Simulation summary

Within mTASK, orthorhombic BaO3Ti (+1.5% shear deformation between [010] and [100]) is found to have an electron effective mass of 0.87 m0. In the lab, unstrained BaO3Ti (phase not stated) shows an electron mass of 10 m_e (smallest effective mass, slightly oxygen-deficient).
Within r2SCAN, Fr3KBr4 (Cmmm) (-3% uniaxial strain along [010]) is found to have an electron effective mass of 0.36 m0.
orthorhombic CsI3Pb (Cmcm) (fixed TlPbI3 cell) was studied in PBEsol, where its electron effective mass equals 0.41 m0.
triclinic Os2SSb2Te (P-1) (uniaxial strain ∥ [010]: -1.2%) was studied in r2SCAN, where its electron effective mass equals 0.52 m0.
Within PBEsol, kyanite (Al2SiO5) (P-1) is found to have an electron effective mass of 0.40 m0.
Within r2SCAN+D3(BJ), rhombohedral Al2I6Sn (R3) (remark: doubtful) is found to have an electron effective mass of 1.47 m0.
Within r2SCAN+rVV10, monoclinic C6H12N2S4Sn (C2/c) is found to have an electron effective mass of 2.03 m0.
tetragonal AsKMgO4 (I-4) was studied in PBEsol, where its electron effective mass equals 0.52 m0.
orthorhombic GeSe2Sr (Pmc2_1) (fixed SrSnSe2 cell) was studied in PBEsol, where its electron effective mass equals 0.36 m0.
monoclinic C14H8S6 (P2_1/c) (at 4 gigapascals) was studied in r2SCAN+D4, where its electron effective mass equals 1.60 m0.
Within PBEsol, AgHF2 (P63/mmc) (+2.4% biaxial strain in the (0001) plane) is found to have an electron effective mass of 0.56 m0.
RaAgSF (P4/nmm) (-1.5% uniaxial strain along [001]) was studied in PBEsol, where its electron effective mass equals 0.26 m0.